{"formula": "B20 osmium monosilicide", "xc": "DFT-r2SCAN", "highest polar longitudinal frequency [cm-1]": 506}